4H-SiC (space group P63mc), complex of P at the C position and Cl at the C position, 4H polytype, charge -1, spin 1/2, on the hexagonal site of C and the quasi-cubic site of C, about C1 symmetry, nucleus: C with 4 Si at 1.83 to 1.89 Å, 1.83 Å from the atom with the most spin by r²SCAN on HSE06 geometries (remark: probably depends on the cell's size) -> Voronoi spin population of the atom 0.028 electrons